Calculated properties

HgPbCl6 [R-3] was studied in r2SCAN meta-GGA, where its frequency of the lowest Γ-point optical mode (negative values denote imaginary frequencies) equals 42.07 cm-1. Within PET-OMat-S (machine-learned potential), LiInP [P-3m1] is found to have an elastic stiffness constant C44 of 27.38 GPa, a νH of 0.226, an aggregate compressional wave velocity VP of 4.690 km s⁻¹, a transverse wave speed cT in a polycrystalline solid of 2.789 km s⁻¹ and a Debye temperature from elastic constants of 331.4 K. Pb1 S1 Se4 Zn4 [R3m] was studied in r2SCAN meta-GGA, where its mean atomic volume equals 24.6 A^3/atom. Within DFT (PBEsol), Au1 Be1 O4 V1 [I-4] (remark: without LO-TO splitting) is found to have a highest phonon wavenumber at q = 0 (without LO–TO splitting) of 848 cm-1. Within MACE-MPA-0 (machine-learned potential), LaYBi2 [R-3m] (-1% biaxial strain in the (10-10) plane) (remark: without LO-TO splitting) is found to have a highest phonon wavenumber at q = 0 (without LO–TO splitting) of 156 cm-1. Ge1 Ti3 [Pm-3n] was studied in DFT-LDA, where its density of states N(E) averaged over approximately EF ± 0.2 eV equals 1.444 states/eV per atom, its Hill-averaged shear modulus GH equals 60.42 GPa, its polycrystalline Young's modulus (Hill) equals 159.4 GPa, its elastic stiffness constant C11 equals 249.6 GPa, its elastic stiffness constant C12 equals 95.37 GPa and its elastic stiffness constant C44 equals 51.28 GPa. FeCr2S4 [C2/m] (at 6 GPa) was studied in r²SCAN+rVV10, where its density of states N(E) averaged over approximately EF ± 0.2 eV equals 0.522 states/eV per atom. As1 Bi3 Se6 [R3m] was studied in evGW0@r²SCAN, where its calculated direct band gap equals 0.443 eV.